DFT results

A neutral Ti vacancy (4-fold site) in Ti3Ge2 (P4/mbm) (30-atom cell) was studied in optB86b-vdW, where its density of states within about 0.4 eV of the Fermi level equals 0.821 states/eV per atom.
A neutral hafnium-on-molybdenum antisite (site 2 of 2) in HfMo2N3 (P6322) (36-atom simulation cell, with respect to the elemental phases) was studied in r2SCAN+D3(BJ), where its defect formation energy equals -2.0 eV.
the IrPtGe2(001) surface (P21/m) (d_slab = 12.4 Å) was studied in HSE, where its calculated band gap equals 0.0 eV.
Within r²SCAN, Co3Cu5 (R-3m) is found to have a volume of 11 Å³/atom.
Within evGW@r2SCAN, a gallium substitutional on aluminum (site 2 of 2) in Sc3InAl2N6 (Pm) (substitution level 1/8) is found to have a calculated widest gap near the Fermi level of 2.569 eV and a calculated gap between filled and empty levels of 2.569 eV.
Within MS0, the (11-20) surface of NaLi2LaP2 (P-3m1) (10.7 Å film) (remark: doubtful: it includes the strain energy of another functional's geometry) is found to have a surface energy of 0.9 J/m2.
Within MS0, the Mo2IrCo(110) surface (P4/mmm) (d_slab = 5.7 Å) is found to have a density of states within about 0.2 eV of the Fermi level of 1.123 states/eV per atom.
Within HSE, the InAl4As4Sb(11-20) surface (R3m) (d_slab = 6.2 Å) is found to have a calculated smallest direct gap of 0.818 eV.
A silicon substitutional on aluminum in RuFeAl2 (Fm-3m) (substitution level 1/16) was studied in MS-B86bl (remark: doubtful: it includes the strain energy of another functional's geometry), where its substitution energy equals -1.9 eV.
the Na2ZnPH(100) surface (P21/m) (d_slab = 12.0 Å) was studied in r2SCAN+D3(BJ)-ATM, where its electron affinity equals 0.8 eV.
Within r²SCAN, a germanium substitutional on indium (site 2 of 4) in In3GaAs4 (Amm2) (substitution level 1/12) is found to have a lattice constant a of 4.238 Å, a lattice constant b of 16.93 Å, a lattice constant c of 11.99 Å, a mean distance from the doped site to its 4 nearest neighbours of 2.519 Å and a change in volume per atom of -0.363 %.
Within HSE, the MgSn2Sb2(100) surface (Cmc21) (d_slab = 4.7 Å) (remark: doubtful: this k-mesh is coarse for a metal) is found to have an ionization energy of 4.5 eV.